{"compound": "L21 Ni2NbAl", "method": "r2SCAN", "plasma frequency [eV]": 3.89, "rms Fermi velocity ⟨v_F²⟩^(1/2) [×10⁵ m/s]": 3.74, "ρ·λ [×10⁻¹⁶ Ω m²]": 12.5}
{"compound": "BaCeI4", "space_group": "C2/c", "method": "r2SCAN+U", "plasma frequency [eV]": 0.43, "rms Fermi velocity ⟨v_F²⟩^(1/2) [×10⁵ m/s]": 0.75, "ρ·λ [×10⁻¹⁶ Ω m²]": 289, "lowest plasma frequency ωp [eV]": 0.03, "largest intraband plasma frequency [eV]": 0.74, "best-axis ρλ [×10⁻¹⁶ Ω m²]": 97.6}
{"compound": "TiAsSe", "space_group": "Immm", "method": "r2SCAN", "plasma frequency [eV]": 1.44, "rms Fermi velocity ⟨v_F²⟩^(1/2) [×10⁵ m/s]": 3.05, "ρ·λ [×10⁻¹⁶ Ω m²]": 84.8, "lowest plasma frequency ωp [eV]": 0.76, "largest intraband plasma frequency [eV]": 2.06, "best-axis ρλ [×10⁻¹⁶ Ω m²]": 45.0}
{"compound": "Ca2ScRh4Sb3", "space_group": "P-4m2", "method": "r2SCAN", "plasma frequency [eV]": 2.65, "rms Fermi velocity ⟨v_F²⟩^(1/2) [×10⁵ m/s]": 3.28, "ρ·λ [×10⁻¹⁶ Ω m²]": 25.3, "lowest plasma frequency ωp [eV]": 2.64, "largest intraband plasma frequency [eV]": 2.67, "best-axis ρλ [×10⁻¹⁶ Ω m²]": 25.2}
{"compound": "Pd2CuZn", "space_group": "P4/mmm", "method": "r2SCAN", "plasma frequency [eV]": 5.79, "rms Fermi velocity ⟨v_F²⟩^(1/2) [×10⁵ m/s]": 9.92, "ρ·λ [×10⁻¹⁶ Ω m²]": 14.9, "lowest plasma frequency ωp [eV]": 5.63, "largest intraband plasma frequency [eV]": 5.87, "best-axis ρλ [×10⁻¹⁶ Ω m²]": 14.3}
{"compound": "Mg2Au5Ga", "space_group": "Pbam", "method": "r2SCAN", "plasma frequency [eV]": 7.07, "rms Fermi velocity ⟨v_F²⟩^(1/2) [×10⁵ m/s]": 11.4, "ρ·λ [×10⁻¹⁶ Ω m²]": 11.5, "lowest plasma frequency ωp [eV]": 6.74, "largest intraband plasma frequency [eV]": 7.49, "best-axis ρλ [×10⁻¹⁶ Ω m²]": 10.5}
{"compound": "Pd9SnBi2", "space_group": "P4/mmm", "method": "r2SCAN", "plasma frequency [eV]": 3.59, "rms Fermi velocity ⟨v_F²⟩^(1/2) [×10⁵ m/s]": 3.86, "ρ·λ [×10⁻¹⁶ Ω m²]": 16.4, "lowest plasma frequency ωp [eV]": 3.08, "largest intraband plasma frequency [eV]": 3.83, "best-axis ρλ [×10⁻¹⁶ Ω m²]": 14.1}
{"compound": "YHfAg6", "space_group": "Pmm2", "method": "r2SCAN", "plasma frequency [eV]": 3.86, "rms Fermi velocity ⟨v_F²⟩^(1/2) [×10⁵ m/s]": 4.90, "ρ·λ [×10⁻¹⁶ Ω m²]": 17.8, "lowest plasma frequency ωp [eV]": 3.35, "largest intraband plasma frequency [eV]": 4.53, "best-axis ρλ [×10⁻¹⁶ Ω m²]": 13.2}